Calculated properties

tetragonal YFe$_2$Si$_2$ (I4/mmm, tetragonal); r2SCAN; avg. Bader charge (Y): 1.68 e; avg. Bader charge (Fe): 0.04 e; avg. Bader charge (Si): -0.88 e
Ba2MgScSe5 (Cmc21); r²SCAN+rVV10; avg. Bader charge (Ba): 1.44 e; avg. Bader charge (Mg): 1.64 e; avg. Bader charge (Sc): 1.80 e; avg. Bader charge (Se): -1.27 e
LaZn2Al6 (P4/mmm); r2SCAN; avg. Bader charge (La): 1.38 e; avg. Bader charge (Zn): -1.23 e; avg. Bader charge (Al): 0.18 e
hexagonal La$_2$Ni$_{12}$Si$_7$ (P$\bar{6}$, hexagonal); r2SCAN; avg. Bader charge (La): 1.48 e; avg. Bader charge (Ni): -0.35 e; avg. Bader charge (Si): 0.18 e